DFT results

crystal & space group & functional & result \\
\hline
tetragonal Al$_{2}$AuMn & P4/mmm, No. 123 & r2SCAN & magnitude of C$_{Q}$(Al) 0.989 MHz; highest Al NQR frequency 0.297 MHz \\
orthorhombic Al$_{2}$Cu$_{2}$La$_{3}$ & Immm, No. 71 & r2SCAN & magnitude of C$_{Q}$(Al) 9.24 MHz; highest Al NQR frequency 2.76 MHz \\
monoclinic C$_{12}$H$_{10}$MnN$_{2}$O$_{6}$ & C2/c, No. 15 & r2SCAN+rVV10 & magnitude of C$_{Q}$(Mn) 28.3 MHz; highest Mn NQR frequency 8.11 MHz \\
trigonal Ac$_{2}$PH$_{2}$Cl & P$\bar{3}$m1, No. 164 & r2SCAN & magnitude of C$_{Q}$(H) 0.020 MHz; highest H NQR frequency 0.015 MHz; EFG tensor eigenvalue V$_{zz}$ for Cl 1.37 ×10²¹ V/m²; chlorine electric field gradient (EFG) asymmetry parameter 0.00; magnitude of C$_{Q}$(Cl) 2.71 MHz; highest Cl NQR frequency 1.36 MHz \\
cubic AlCo$_{6}$Sc$_{12}$ & Im$\bar{3}$, No. 204 & r2SCAN & magnitude of C$_{Q}$(Co) 52.5 MHz; highest Co NQR frequency 10.5 MHz; EFG tensor eigenvalue V$_{zz}$ for Al 0.00 ×10²¹ V/m² \\
tetragonal Al$_{5}$Nb$_{2}$Zr & I4/mmm, No. 139 & r2SCAN & magnitude of C$_{Q}$(Nb) 34.8 MHz; highest Nb NQR frequency 5.80 MHz \\
rhombohedral Ni$_{3}$Sc$_{2}$Ge & R$\bar{3}$m, No. 166 & r2SCAN & magnitude of C$_{Q}$(Ni) 6.68 MHz; highest Ni NQR frequency 3.57 MHz; EFG tensor eigenvalue V$_{zz}$ for Ge 0.04 ×10²¹ V/m²; germanium electric field gradient (EFG) asymmetry parameter 0.00; magnitude of C$_{Q}$(Ge) 0.209 MHz; highest Ge NQR frequency 0.035 MHz \\
Gd3IrGa2AlGe2 & Amm2 & r2SCAN & magnitude of C$_{Q}$(Al) 12.7 MHz; highest Al NQR frequency 3.75 MHz; EFG tensor eigenvalue V$_{zz}$ for Ge -11.9 ×10²¹ V/m²; germanium electric field gradient (EFG) asymmetry parameter 0.26; magnitude of C$_{Q}$(Ge) 56.3 MHz; highest Ge NQR frequency 9.34 MHz \\
RbZnInCl6 & P-31c & r2SCAN+rVV10 & magnitude of C$_{Q}$(Zn) 0.181 MHz; highest Zn NQR frequency 0.054 MHz; EFG tensor eigenvalue V$_{zz}$ for In 0.59 ×10²¹ V/m²; indium electric field gradient (EFG) asymmetry parameter 0.00; magnitude of C$_{Q}$(In) 11.0 MHz; highest In NQR frequency 1.83 MHz \\
rhombohedral Co$_{3}$NiTe$_{8}$ & R$\bar{3}$m, No. 166 & r2SCAN+rVV10 & magnitude of C$_{Q}$(Co) 16.9 MHz; highest Co NQR frequency 3.62 MHz \\
Rb3LaSb2Te6 & C2/m & r2SCAN+rVV10 & magnitude of C$_{Q}$(Sb) 24.0 MHz; highest Sb NQR frequency 7.21 MHz \\
cubic Zr$_{6}$MnCl$_{15}$ & Im$\bar{3}$m, No. 229 & r2SCAN+rVV10 & magnitude of C$_{Q}$(Zr) 23.0 MHz; highest Zr NQR frequency 6.91 MHz \\